DFT results

InGaZnO₄ (amorphous), 11 non-hydroxyl O atoms (those within 4 Å of the defect) at interstitial H (charge +1; as a hydroxyl; nearest metals Ga at 2.5 Å, Ga at 2.6 Å, In at 2.6 Å, Ga at 2.9 Å and Zn at 3.1 Å) / r2SCAN meta-GGA (remark: not checked against measurements; a learned potential made the glass; without the cell's charged background, about 0.2 eV higher per unit of positive charge) / initial-state contribution to the mean oxygen 1s binding-energy shift from the same atoms in the absence of the defect 0.18 eV
clean W(110), reaction Hf(MeCp)2Me(OMe) → Hf(MeCp)2(OMe)* + Me* (Hf(MeCp)2Me(OMe) = methoxo(methyl)bis(methylcyclopentadienyl)hafnium) at a full inhibitor layer of pyridine (bound by pyridine → C5H4N* + ½ H2; 4.7 per nm²), 1.48 nm² cell / optB88-vdW//r2SCAN+rVV10 (remark: not checked against measurements; from a constrained structure, not a true saddle) / transition-state energy relative to the separated reactants 4.03 eV / energy barrier with respect to the adsorbed state 4.91 eV / ΔE_TS, inhibited minus uninhibited surface, each at its best site 6.44 eV
Si(100)-(2×1) with H-Si-Si-H surface dimers (one H per dimer atom), reaction Si-H* + Hf(NMe2)4 → Si-Hf(NMe2)3* + HNMe2 (Hf(NMe2)4 = tetrakis(dimethylamido)hafnium) at a full inhibitor layer of butylphosphonic acid (bound by BuPO3H2 + H* → PC4H10O3* + H2; 5.1 per nm²), 1.18 nm² cell, gas at 10 Pa / transition-state theory on r2SCAN+rVV10 (remark: not checked against measurements; a surface atom is drawn up, over an unknown barrier; from a constrained structure, not a true saddle; its electronic state is in doubt; other bonds change too; the final products' energy is unknown; with estimated vibrations) / base-10 logarithm of the per-site net rate in s⁻¹ at 150 °C, assuming no competing reactions -73.8 / base-10 logarithm of the per-site net rate in s⁻¹ at 250 °C, assuming no competing reactions -60.8 / base-10 logarithm of the per-site net rate in s⁻¹ at 350 °C, assuming no competing reactions -51.8
dissociation of MoO₂I₂ into MoOI₂ and O in the gas phase / r2SCAN-D4//ωB97X-D3(BJ) (remark: not checked against measurements) / BDE at 0 K 6.34 eV